formula  space group  system  method  remark  result
Mg2Ag5Cu  Pbam, orthorhombic  neutral Mg self-interstitial (Mg_i), calculated in a cell of 32 atoms  r²SCAN  -  electronic DOS in a window of about ±0.4 eV centered on the Fermi energy 0.261 states/eV per atom
Hf2Ti2Cr3N7  R3m, rhombohedral  -  AM05  -  electronic DOS in a window of about ±0.4 eV centered on the Fermi energy 0.344 states/eV per atom; electron spin polarization in an energy window around E_F -14.50 %; maximum spin magnetic moment on a single atom 2.166 Bohr magnetons
Ag12In3Sn  Fmmm, orthorhombic  neutral Ag-on-In antisite defect (AgIn) (site 1 of 2), calculated in a cell of 32 atoms  BEEF-vdW  -  electronic DOS in a window of about ±0.4 eV centered on the Fermi energy 0.316 states/eV per atom
CaTi4O8  R-3m, rhombohedral  -  HSE  -  electronic DOS in a window of about ±0.4 eV centered on the Fermi energy 0.276 states/eV per atom
Pt3Al  I4/mcm, tetragonal  Ta substituting for Al (TaAl), substitution level 1/8  N12  -  electronic DOS in a window of about ±0.4 eV centered on the Fermi energy 0.533 states/eV per atom
Pt2CuAl  P4/mmm, tetragonal  Ge substituting for Cu (GeCu), substitution level 1/8  HSEsol  -  electronic DOS in a window of about ±0.4 eV centered on the Fermi energy 0.174 states/eV per atom
NbO  Pm-3m  Pb substituting for Nb, 1 in 12  r2SCAN+SOC  -  electronic DOS in a window of about ±0.4 eV centered on the Fermi energy 0.351 states/eV per atom
K4PtP2  R-3m, rhombohedral  Sr substituting for K (SrK) (6-fold site), substitution level 1/16  HSE  doubtful: a missing or small moment may come from starting with too little spin, or none  electronic DOS in a window of about ±0.4 eV centered on the Fermi energy 0.559 states/eV per atom
BaPdGeSi2  I4mm, tetragonal  In substituting for Ge (InGe), substitution level 1/5  HSE  -  electronic DOS in a window of about ±0.4 eV centered on the Fermi energy 0.291 states/eV per atom
Ca5Ga2Al  Fmmm, orthorhombic  neutral Ca monovacancy (VCa) (8-fold site), calculated in a cell of 32 atoms  r²SCAN  -  electronic DOS in a window of about ±0.4 eV centered on the Fermi energy 0.768 states/eV per atom
TiAu4  C2/m, monoclinic  -  HSE03  -  electronic DOS in a window of about ±0.4 eV centered on the Fermi energy 0.523 states/eV per atom
Mg5Si3  I4/mcm, tetragonal  Pb substituting for Si (PbSi) (5-fold site), Pb doping level: 4.17%  optB88-vdW  -  electronic DOS in a window of about ±0.4 eV centered on the Fermi energy 0.360 states/eV per atom
Ti4P3  I-43d, cubic  S substituting for P (SP), substitution level 1/12  r2SCAN+SOC  -  electronic DOS in a window of about ±0.4 eV centered on the Fermi energy 0.690 states/eV per atom
MnFePt6Ni  Fmm2, orthorhombic  -  HSEsol  -  electronic DOS in a window of about ±0.4 eV centered on the Fermi energy 0.336 states/eV per atom; electron spin polarization in an energy window around E_F -12.03 %; maximum spin magnetic moment on a single atom 4.140 Bohr magnetons
CrNiGe  Cmcm, orthorhombic  neutral O interstitial defect (O_i), calculated in a cell of 24 atoms  GGA-PBEsol  -  electronic DOS in a window of about ±0.4 eV centered on the Fermi energy 0.663 states/eV per atom; M_tot per cell 0.001 Bohr magnetons; maximum spin magnetic moment on a single atom 2.336 Bohr magnetons
WMo3S2Te6  Pm, monoclinic  Bi substituting for Mo (BiMo) (site 3 of 3), substitution level 1/6  mBEEF  -  electronic DOS in a window of about ±0.4 eV centered on the Fermi energy 0.322 states/eV per atom
Sc3IrO7  C2221  -  r²SCAN  not the ground state  electronic DOS in a window of about ±0.4 eV centered on the Fermi energy 0.172 states/eV per atom; electron spin polarization in an energy window around E_F -49.39 %; maximum spin magnetic moment on a single atom 0.978 Bohr magnetons
Ta2W2S3Se5  P3m1  neutral S vacancy (site 2 of 3), 36-atom cell  optB88-vdW  -  electronic DOS in a window of about ±0.4 eV centered on the Fermi energy 0.381 states/eV per atom
Ca2ScPt4Si3  C222, orthorhombic  neutral Si monovacancy (VSi) (5-fold site), calculated in a cell of 30 atoms  r2SCAN-L  -  electronic DOS in a window of about ±0.4 eV centered on the Fermi energy 0.530 states/eV per atom
Co3Cu5  R-3m, rhombohedral  -  r²SCAN  -  electronic DOS in a window of about ±0.4 eV centered on the Fermi energy 0.511 states/eV per atom; electron spin polarization in an energy window around E_F -46.93 %; maximum spin magnetic moment on a single atom 1.856 Bohr magnetons
BaSr2Pd  Cmcm, orthorhombic  Na substituting for Sr (NaSr), substitution level 1/12  r²SCAN  -  electronic DOS in a window of about ±0.4 eV centered on the Fermi energy 0.667 states/eV per atom
Ta2WMo2Si3  C2/c, monoclinic  neutral Si monovacancy (VSi) (next to 4 Mo, 2 Si and 4 Ta), calculated in a cell of 32 atoms  HSE  -  electronic DOS in a window of about ±0.4 eV centered on the Fermi energy 0.415 states/eV per atom
Ti2CuAl3  P3m1, trigonal  Pt substituting for Cu (PtCu), substitution level 1/4  r2SCAN-L  -  electronic DOS in a window of about ±0.4 eV centered on the Fermi energy 0.720 states/eV per atom
La12AgAl3  P4/mmm, tetragonal  -  HISS  -  electronic DOS in a window of about ±0.4 eV centered on the Fermi energy 0.977 states/eV per atom